Simulation summary

tetragonal TaGaAl₂ (space group I4/mmm, no. 139)
functional: r²SCAN
shear modulus: 110 GPa
Young's modulus: 264 GPa